Simulation summary

Crystal; Case; Theory; Remark; Onset of the O K-edge absorption (where the cross-section reaches 0.25 Mb) [eV]; Centroid of the O K-edge absorption (over 528 to 548 eV) [eV]; Peak energy of the O K-edge absorption (1st of 2 peaks) [eV]; Peak energy of the O K-edge absorption (2nd of 2 peaks) [eV]
low-density amorphous InGaZnO4 (4.75 g/cm³); "O atom (neighbours Ga at 1.80 Å (which has 4 O), Zn at 1.90 Å (4 O), Zn at 2.01 Å (4 O); 1.72 Å from the defect) at an O vacancy (charge +2; the missing O was bonded to 1 In, 1 Ga and 1 Zn; nearest metals Zn at 1.7 Å, In at 2.3 Å, Ga at 2.3 Å, Ga at 3.3 Å and Zn at 3.5 Å), broadened by 1 eV, energy scale aligned to the experimental peak of ZnO"; LAK with a full core hole on r²SCAN geometries; "such values missed their lab check; a learned potential made the glass"; 531.71; 538.44; 534.6; 546.0